Q: What does r2SCAN+rVV10 shifted to the HSE06 gap give for C10H14B2CdCl4N2O4 (P-1, No. 2)?
A: The static refractive index n(0) is 1.76, the electronic dielectric constant is 3.09, the index of refraction n for 589 nm light is 1.80, the Δn (long-wavelength limit) is 0.245, the 589 nm birefringence is 0.269 and the constringence is 28.

Task: estimate the r2SCAN+rVV10 shifted to the HSE06 gap result for PaAg2Rb2Se4 (C2/m, No. 12).
Answer: static refractive index n(0) 2.31, electronic dielectric constant 5.35, index of refraction n for 589 nm light 2.45, Δn (long-wavelength limit) 0.149, 589 nm birefringence 0.206 and direct absorption edge (α = 1 μm⁻¹) 2.95 eV